{"compound": "caesium dithionate (Cs₂S₂O₆)", "space_group": "P6₃mc", "system": "(112̄0) face, O termination above CsSO, from the bulk band edges", "method": "DFT (r2SCAN)", "electron affinity [eV]": 0.93}
{"compound": "(111) lacunar spinel GaMo₄Se₈ surface", "system": "Ga termination above Se, from the bulk band edges", "method": "hybrid DFT (HSE06)", "electron affinity [eV]": 5.25}
{"compound": "(010) MnInF₃ surface", "space_group": "P1̄", "system": "2 F termination above Mn, from the bulk band edges", "method": "hybrid DFT (HSE06)", "electron affinity [eV]": 2.36}
{"compound": "(001) anti-Ruddlesden-Popper Sr₄P₂O surface", "system": "Sr termination above P, from the bulk band edges", "method": "hybrid DFT (HSE06)", "electron affinity [eV]": 1.74}
{"compound": "Na2Cr2O7", "space_group": "P-1", "system": "(001) surface, ending in Na over Na and 3 O, from the bulk band edges", "method": "DFT (r2SCAN)", "electron affinity [eV]": 4.15}
{"compound": "(001) BaCu₂F₈ surface", "space_group": "C2", "system": "F termination above F, from the bulk band edges", "method": "DFT (r2SCAN)", "electron affinity [eV]": 7.98}
{"compound": "holmium sesquioxide (Ho₂O₃)", "space_group": "Ia3̄", "system": "(111) face, 3 O termination above 3 O and 3 O, from the bulk band edges", "method": "DFT (r2SCAN)", "remark": "4f levels left out", "electron affinity [eV]": 1.75}
{"compound": "TaMoO4", "space_group": "Cmmm", "system": "(111) surface, ending in 2 O over TaMo, from the bulk band edges", "method": "hybrid DFT (HSE06)", "electron affinity [eV]": 3.79}
{"compound": "dialuminum trisulfide (Al₂S₃)", "space_group": "R3̄c", "system": "(0001) face, Al termination above 3 S, from the bulk band edges", "method": "DFT (r2SCAN)", "electron affinity [eV]": 4.51}
{"compound": "(001) ordered CuGa₀.₅Al₀.₅Se₂ surface", "space_group": "I4̄", "system": "a half layer of CuGa termination above 2 Se, from the bulk band edges", "method": "hybrid DFT (HSE06)", "electron affinity [eV]": 3.89}
{"compound": "Zn3InAlO6", "space_group": "R3m", "system": "(11-20) surface, ending in Zn3InAlO6 over Zn3InAlO6, from the bulk band edges", "method": "DFT (r2SCAN)", "electron affinity [eV]": 4.17}
{"compound": "GaGeO3", "space_group": "P-31m", "system": "(10-11) surface, ending in O over Ga, from the bulk band edges", "method": "DFT (r2SCAN)", "electron affinity [eV]": 3.82}
{"compound": "LiMgAsO4", "space_group": "Pnma", "system": "(100) surface, ending in Mg over 2 O, from the bulk band edges", "method": "DFT (r2SCAN)", "electron affinity [eV]": 1.81}
{"compound": "Ag2SiTe3", "space_group": "P21/c", "system": "(100) surface, ending in AgTe over Ag, from the bulk band edges", "method": "hybrid DFT (HSE06)", "electron affinity [eV]": 4.14}
{"compound": "(110) chalcopyrite copper indium disulfide surface", "system": "S termination above CuIn, from the bulk band edges", "method": "hybrid DFT (HSE06)", "electron affinity [eV]": 4.60, "experimental value": "CuInS2 (chalcopyrite, I-42d): electron affinity = 4.04 eV"}
{"compound": "dicobalt silicate (Co₂SiO₄)", "space_group": "Pnma", "system": "(100) face, Co termination above 2 O, from the bulk band edges", "method": "r2SCAN+U", "electron affinity [eV]": 2.48}